Computed values

Compound	System	Functional	Remark	Reaction energy (each species adsorbed separately) [eV]
decomposition of surface-bound SiH4 to surface-bound SiH3 and H on Ru(0001) with 11.8 coadsorbed Si atoms per nm²	surface cell area 1.02 nm²	r²SCAN+rVV10//rev-vdW-DF2	not checked against measurements; an adsorbed state may be short-lived; the surface itself rearranges; the layer rearranges into a lower form than its reference; the layer has a lower arrangement that the search missed	-1.79
the reaction CH2NC* + O* → CHNC* + OH* on Mo(111)	-	optB88-vdW//rev-vdW-DF2	not checked against measurements	0.31